Simulation summary

| formula | case | method | remark | result |
|---|---|---|---|---|
| hydroxylated α-cristobalite SiO₂(101) (single silanols, 4.9 OH/nm²) | N atom (in C6H20N4Ta; bonded to 2 C and Ta; accepting an H bond from O) of the adsorbed product of the step O-Ta(NMe2)4* + NH3 → O-Ta(NH2)(NMe2)3* + HNMe2 (earlier: Ta(NMe2)5 binds at O-H and loses NMe2 as HNMe2), coverage 0.61 per nm² | PBEsol ΔSCF on r2SCAN+rVV10 geometries | its lab check passed, but had no case like this; the product may have lower forms | E_B(N 1s) (adsorbate-free surface E_vac = 0, calibrated to one experimental line) 404.32 eV |
| hydroxylated monoclinic HfO2(-111), with 2.3 terminal OH and 2.3 bridging OH per nm² | N atom (bonded to 2 C and Si) of intact adsorbed SiH2(NMe2)2, coverage 0.76 per nm² | r2SCAN ΔSCF on r2SCAN+rVV10 geometries | its lab check passed, but had no case like this; a bond of the surface opens | E_B(N 1s) (adsorbate-free surface E_vac = 0, calibrated to one experimental line) 403.29 eV |
| β-Si3N4(0001) with 6.0 NH2 and 6.0 NH per nm² | N atom (in a molecule with no bond to the surface; bonded to 2 C and Sn; accepting an H bond from N; one of 4 alike) of intact adsorbed Sn(NMe2)4, coverage 0.67 per nm² | PBEsol ΔSCF on r2SCAN+rVV10 geometries | its lab check passed, but had no case like this | E_B(N 1s) (adsorbate-free surface E_vac = 0, calibrated to one experimental line) 403.08 eV; N 1s binding energy shift relative to the substrate peak 2.53 eV |
| uncovered (111) face of In₂O₃ in its bixbyite form | N atom (bonded to 2 C and Hf; one of 2 alike) of intact adsorbed Hf(NMe2)4, coverage 0.56 per nm² | r2SCAN ΔSCF on r2SCAN+rVV10 geometries | its lab check passed, but had no case like this | E_B(N 1s) (adsorbate-free surface E_vac = 0, calibrated to one experimental line) 402.92 eV |
| GaN(10-10), with one F on each top Ga and one H on each top N | N atom (in C8H25HfN4; bonded to 2 C and Hf; one of 3 alike) of reacted Hf(NMe2)4 (turned into C8H25HfN4 (with H from the slab, on F)), coverage 1.01 per nm² | HSE06 ΔSCF on r2SCAN+rVV10 geometries | its lab check passed, but had no case like this; other products may be lower | E_B(N 1s) (adsorbate-free surface E_vac = 0, calibrated to one experimental line) 403.70 eV; N 1s binding energy shift relative to the substrate peak -0.17 eV |
| TiN(001)/monoclinic ZrO₂(010)/TiN(001) capacitor with excess oxygen (5.5 atoms/nm²) | N atom (bonded to 6 Ti at 2.04 to 2.26 Å; 2.0 Å from the defect's centre; 4.3 Å into the electrode from the electrode's other outer plane) at interstitial H (3.3 Å into the electrode from the electrode's outer plane) in a stack | LAK ΔSCF on r2SCAN geometries | atoms' shifts narrowly missed their lab check; one small model of the interface; a lower structure may be missing | Fermi-level-referenced N 1s binding energy (calibrated with one measured line) 396.95 eV; ΔBE of N 1s (reference: mean line inside the electrode, defect absent) -0.16 eV |
| pristine InP (110) facet | N atom (bonded to 2 C and Hf, and to In of the surface; one of 2 alike) of intact adsorbed Hf(NMe2)4, coverage 0.68 per nm² | r2SCAN ΔSCF on r2SCAN+rVV10 geometries | its lab check passed, but had no case like this | E_B(N 1s) (adsorbate-free surface E_vac = 0, calibrated to one experimental line) 403.37 eV |
| adsorbate-free Al (111) facet | N atom (bonded to 2 C and Hf, and to Al of the surface) of intact adsorbed HfCp(NMe2)3, coverage 0.91 per nm² | PBEsol ΔSCF on r2SCAN+rVV10 geometries | its lab check passed, but had no case like this; the hole is probably overscreened in this small cell | N 1s core-level binding energy relative to E_F (calibrated against one experimental peak) 399.47 eV |
| Mo(110) with half a monolayer of O adsorbed at three-fold hollows in a (2×1) pattern | N atom (in C3H8N; bonded to 2 C, and to 2 Mo of the surface) of reacted Zr(NEtMe)4 (split into C9H24N3Zr (on Mo and O) and C3H8N (on Mo)), coverage 0.55 per nm² | r2SCAN ΔSCF on r2SCAN+rVV10 geometries | its lab check passed, but had no case like this; other products may be lower | N 1s core-level binding energy relative to E_F (calibrated against one experimental peak) 398.11 eV |
| bare alpha-Al₂O₃ (0001) | N atom (in C6H16NSi; bonded to 2 C and Si, and to Al of the surface) of the adsorbed product of the step SiH3* → SiH2* + H* (earlier: SiH3(NiPr2) dissociates at its bond to NiPr2), coverage 0.73 per nm² | PBEsol ΔSCF on r2SCAN+rVV10 geometries | its lab check passed, but had no case like this; the product may have lower forms | E_B(N 1s) (adsorbate-free surface E_vac = 0, calibrated to one experimental line) 403.20 eV |
| OH-terminated m-ZrO₂(001) (7.5 bridging OH nm⁻²) | N atom (in C7H12HfNO; bonded to 2 C and Hf; accepting an H bond from O) of the adsorbed product of the step O-Hf(C5H5)(NMe2)2* + H2O → O-Hf(C5H5)(NMe2)(OH)* + HNMe2 (earlier: HfCp(NMe2)3 binds at O-H and loses NMe2 as HNMe2), coverage 0.93 per nm² | PBEsol ΔSCF on r2SCAN+rVV10 geometries | its lab check passed, but had no case like this; the product may have lower forms | E_B(N 1s) (adsorbate-free surface E_vac = 0, calibrated to one experimental line) 402.51 eV |